Simulation summary

Task: estimate the r2SCAN+U result for alluaudite-type Na₂Fe₃(PO₄)₃.
Answer: mean atoms-in-molecules (AIM) basin volume for Na 8.5 Å^3, mean atoms-in-molecules (AIM) basin volume for Fe 9.0 Å^3, mean atoms-in-molecules (AIM) basin volume for P 2.7 Å^3 and mean atoms-in-molecules (AIM) basin volume for O 14.0 Å^3

Q: What does DFT-r2SCAN give for LiTlPbF6 (P312)?
A: The convex hull distance ΔE_hull is 51 meV per atom, the E_coh per atom is 3.74 eV atom⁻¹, the mass per unit volume is 6.41 g/cm^3 and the E_form (SOC) is -2.375 eV atom⁻¹.